Calculated properties

formula; case; method; remark; out-of-plane polar cation–anion displacement δz in cation plane 13 [Å]; out-of-plane polar cation–anion displacement δz in cation plane 14 [Å]; out-of-plane polar cation–anion displacement δz in cation plane 15 [Å]; out-of-plane polar cation–anion displacement δz in cation plane 16 [Å]
short-circuited Ni/PbZr0.5Ti0.5O3/Ni heterostructure (tetragonal P4mm film, all layers (001)-oriented); 16 cation planes thick, ending in (Zr,Ti)O2 below and PbO above, ordered alloy, fcc Ni strained to fit the film, single domain, polarized away from the top interface, planes counted from the interface that the polarization points away from; r2SCAN+rVV10; "not checked against measurements; an interface reacted"; 0.40; 0.31; 0.30; 0.22